Ti-site Pd in amorphous Ti42C17N41, mean over sites by r²SCAN (remark: not checked against measurements; a learned potential made the glass; some hops differ from the host atom's; sites were chosen for an easy hop of the host's atom) => binding energy to a neighboring Ti vacancy (positive = attractive) -0.05 eV
Ti-site Pt in amorphous TiN, mean over sites by RPBE on r2SCAN geometries (remark: not checked against measurements; a learned potential made the glass; some hops differ from the host atom's; sites were chosen for an easy hop of the host's atom) => binding energy to a neighboring Ti vacancy (positive = attractive) -0.23 eV, activation energy of the vacancy hop relative to that of Ti itself (difference in barriers minus vacancy binding) -0.42 eV
Ir on Ti's site in amorphous TiN, mean over sites by r²SCAN (remark: not checked against measurements; a learned potential made the glass; some hops don't start from their lowest state; some hops differ from the host atom's; sites were chosen for an easy hop of the host's atom) => binding energy to a neighboring Ti vacancy (positive = attractive) -0.45 eV, activation energy of the vacancy hop relative to that of Ti itself (difference in barriers minus vacancy binding) -0.36 eV
Ti-site Ir in amorphous Ti42C17N41, mean over sites by PBEsol on r2SCAN geometries (remark: not checked against measurements; a learned potential made the glass; some hops differ from the host atom's; sites were chosen for an easy hop of the host's atom) => binding energy to a neighboring Ti vacancy (positive = attractive) -0.03 eV, activation energy of the vacancy hop relative to that of Ti itself (difference in barriers minus vacancy binding) -0.10 eV